First-principles data

* CeSr3Na2S6 in C2/m: r2SCAN+rVV10 Vzz(Na) 0.22 ×10²¹ V/m², asymmetry parameter η of the Na EFG tensor 0.26, Na NQCC (absolute value) 0.555 MHz, highest Na NQR frequency 0.281 MHz, Vzz(Ce) -1.77 ×10²¹ V/m², asymmetry parameter η of the Ce EFG tensor 0.57
* La3ZnGe2 in Pnma: DFT-r2SCAN Vzz(Zn) 0.42 ×10²¹ V/m², asymmetry parameter η of the Zn EFG tensor 0.01, Zn NQCC (absolute value) 1.25 MHz, highest Zn NQR frequency 0.375 MHz
* FeTaY in P4/nmm: DFT-r2SCAN Vzz(Y) 2.66 ×10²¹ V/m², asymmetry parameter η of the Y EFG tensor 0.00, Vzz(Ta) 22.6 ×10²¹ V/m², asymmetry parameter η of the Ta EFG tensor 0.00, Ta NQCC (absolute value) 1732 MHz, highest Ta NQR frequency 371 MHz
* Ca2GeSe3 in Immm: r2SCAN+rVV10 Vzz(Ca) -0.48 ×10²¹ V/m², asymmetry parameter η of the Ca EFG tensor 0.32, Ca NQCC (absolute value) 0.477 MHz, highest Ca NQR frequency 0.101 MHz, Vzz(Ge) -0.95 ×10²¹ V/m², asymmetry parameter η of the Ge EFG tensor 0.70
* RhLaGeSi2 in I4mm: DFT-r2SCAN Vzz(Ge) -6.87 ×10²¹ V/m², asymmetry parameter η of the Ge EFG tensor 0.00, Ge NQCC (absolute value) 32.6 MHz, highest Ge NQR frequency 5.43 MHz, Vzz(Si) 6.08 ×10²¹ V/m², asymmetry parameter η of the Si EFG tensor 0.17
* CrAgKO4 in P21/m: DFT-r2SCAN Vzz(Cr) -0.81 ×10²¹ V/m², asymmetry parameter η of the Cr EFG tensor 0.48, Cr NQCC (absolute value) 2.95 MHz, highest Cr NQR frequency 1.53 MHz
* Al4SrRaO8 in Imm2: DFT-r2SCAN Vzz(Al) -0.57 ×10²¹ V/m², asymmetry parameter η of the Al EFG tensor 0.68, Al NQCC (absolute value) 2.04 MHz, highest Al NQR frequency 0.568 MHz
* PbBaTeO6 in P312: DFT-r2SCAN Vzz(Te) 1.74 ×10²¹ V/m², asymmetry parameter η of the Te EFG tensor 0.00, Vzz(O) 10.3 ×10²¹ V/m², asymmetry parameter η of the O EFG tensor 0.88, O NQCC (absolute value) 6.38 MHz, highest O NQR frequency 1.72 MHz